According to r²SCAN+rVV10, orthorhombic La$_{2}$CoSe [Cmcm, orthorhombic] has a volume of 27.3 Å^3/atom.
At the r²SCAN+U level, triclinic Fe$_{3}$F$_{8}$·2H$_{2}$O [P$\bar{1}$, triclinic] shows a shear modulus of elasticity of 31.9 GPa, an E of 78.7 GPa, a ν of 0.23, a theoretical density of 3.19 g/cm3, an incompressibility K of 47.0 GPa and an A^U of 1.2.
At the r²SCAN level, tetragonal BaIr$_{2}$AsP [I4mm, tetragonal] shows a ratio of absorption cross-section to particle volume for a small sphere suspended in water at wavelengths of 400 to 700 nm of 15 μm²/μm³ and a ratio of absorption cross-section to particle volume for a small sphere suspended in water at wavelengths of 700 to 1350 nm of 8.6 μm²/μm³.
According to r²SCAN, SrB2C2 [I4/mcm] has a DOS effective mass m$_{d}$* of the conduction band of 1.3 m_e, a CB effective density of states at room temperature of 3.7e+19 cm^-3, an energy separation between the two lowest conduction bands of 2.41 eV, a m$_{h}$* of 0.55 m_e, a density of states effective mass of holes of 1.7 m_e and an effective DOS N$_{v}$ (T = 300 K) of 5.4e+19 cm^-3.
According to r²SCAN+rVV10, triclinic CdAl$_{2}$Te$_{2}$Se$_{2}$ [P1, triclinic] has a hole mass m$_{h}$ at 19 degrees from [1$\bar{1}$1] of 0.46 m_e, a hole effective mass at 16° from the a axis of 2.3 m_e and a hole mass m$_{h}$ at 20 degrees from [011] of 2.7 m_e.
According to r²SCAN, triclinic Ba$_{4}$CuIr$_{2}$O$_{9}$ [P1, triclinic] has a ΔE to next VB (same spin) of 0.00 eV.
At the r²SCAN+U level, rhombohedral Na$_{4}$ZnCr$_{3}$O$_{8}$ [R$\bar{3}$m, rhombohedral] shows an unscreened Drude plasma frequency ħω_p of 0.96 eV, an unscreened plasma energy (minimum over polarisation directions) of 0.60 eV, a lowest volume plasmon energy E$_{p}$ of 9.22 eV, a solar absorptance α$_{s}$ (opaque) of 88 %, a luminous transmittance of a 10 nm thick film of 95 % and a width of the energy range where the principal components of Re ε differ in sign of 0.01 eV.
According to r²SCAN+U+rVV10, trigonal NaCaVCl$_{6}$ [P$\bar{3}$1c, trigonal] has an effective DOS N$_{v}$ (T = 300 K) of 6.6e+20 cm^-3, a ΔE to next VB (same spin) of 0.00 eV and an E$_{VBM}$ − E$_{VBM}$(opposite spin) of 0.79 eV.